two-atom system of uncharged Mg and Hg in free space, lowest-energy state found, separate α and β spatial orbitals by scalar-relativistic r2SCAN => net number of unpaired spins (1.3 Å apart) 2, net number of unpaired spins (1.4 Å apart) 2, net number of unpaired spins (1.5 Å apart) 2, net number of unpaired spins (1.6 Å apart) 0.00, net number of unpaired spins (1.8 Å apart) 0.00, net number of unpaired spins (2 Å apart) 0.00
amorphous ternary oxide containing gallium and zinc in a mole ratio of 5 to 1, Zn atom (bonded to 4 O; to 5 O without the defect; 3.80 Å from the defect) at an O vacancy holding one H (charge +1; as H on metal; the missing O was bonded to 3 Ga; nearest metals Ga at 1.8 Å, Ga at 2.0 Å, Ga at 2.0 Å, Zn at 3.2 Å and Ga at 3.4 Å) by LAK on r2SCAN geometries (remark: such values missed their lab check; a learned potential made the glass; includes a lasting rearrangement of the glass) => quadrupole coupling C_Q of ⁶⁷Zn 24.0 MHz
amorphous ternary oxide containing gallium and zinc in a mole ratio of 1 to 1, O atom (neighbours Ga at 1.87 Å (which has 4 O), Ga at 1.90 Å (5 O), Zn at 1.96 Å (4 O)), undefected host, quenched structure no. 2 by LAK ΔSCF on r2SCAN geometries (remark: not checked against measurements; a learned potential made the glass) => core-level O 1s binding-energy shift (relative to its element's mean in the defect-free film) -0.48 eV
cubic Sr4Bi3 (I-43d), r2SCAN-relaxed structure by LAK (remark: without dispersion, so weakly bound layers or chains may lie too far apart) => mean Fermi velocity 2.53 ×10⁵ m/s